{"formula": "clean (110) surface of molybdenum", "case": "surface Mo atom (bonded to H and 10 Mo, and to Si of the adsorbate; level with the adsorbate-free surface's top heavy atom; one of 3 alike) beside intact adsorbed SiH4, adsorbed at a surface density of 0.89 × 10¹⁴ per cm²", "xc": "RPBE ΔSCF on r2SCAN+rVV10 geometries", "remark": "its lab check passed, but had no case like this; partly dissociated, with a bond stretched by over 18%; at best metastable, as a reacted form is lower", "binding energy of the Mo 3d5/2 photoemission line (zero at the Fermi level, calibrated using one measured line) [eV]": 227.66, "EB(Mo 3d5/2) − EB(substrate Mo 3d5/2) [eV]": -0.23}